First-principles data

Task: estimate the PBEsol on r²SCAN+rVV10 geometries result for an unsupported 8-cation-layer (101) slab cleaved from ferroelectric o-Hf0.5Zr0.5O2 (Pca21) (alternating hafnium and zirconium planes, polar direction c, 1 by 2 cell of area 74 Å² in which the positive face gains 3 F⁻ and the negative face has 3 O replaced by F) (remark: not checked against measurements; includes the effect of the field from its faces' net charge).
Answer: surface excess energy per unit area, averaged over the top and bottom surfaces and referenced to the crystal and free HF and H2O at 0 K 0.804 J m-2, energy with respect to the bulk monoclinic (P21/c) phase and isolated HF and H2O molecules at 0 K 286.1 meV per cation and energy of reaction of HF with the clean slab to give surface charges and H2O, per charge pair (negative if downhill) -3.148 eV

Q: What does LDA on r²SCAN+rVV10 geometries give for an unsupported 5-cation-layer (111) slab cleaved from ferroelectric o-HfO2 (Pca21) (polarization along c, H2O adsorbed on both sides, 1 per side per 45 Å² surface cell) (remark: not checked against measurements; includes the effect of the field from its faces' net charge)?
A: The surface excess energy per unit area relative to the parent crystal and gaseous H2O at 0 K, averaged over both sides is 0.936 J m-2 and the total energy referenced to the bulk monoclinic (P21/c) crystal and isolated H2O molecules at T = 0 K is 311.1 meV per cation.

Q: What does r²SCAN on r²SCAN+rVV10 geometries give for an unsupported 5-cation-layer (111) slab cleaved from ferroelectric o-ZrO2 (Pca21) (polarization along c, NH3 adsorbed on both sides, 3 per side per 46 Å² surface cell) (remark: not checked against measurements; includes the effect of the field from its faces' net charge)?
A: The surface excess energy per unit area relative to the parent crystal and gaseous NH3 at 0 K, averaged over both sides is 0.430 J m-2, the total energy referenced to the bulk monoclinic (P21/c) crystal and isolated NH3 molecules at T = 0 K is 172.9 meV per cation and the average adsorption energy E_ads per NH3 molecule, referenced to the clean slab (negative if favourable) is -0.874 eV.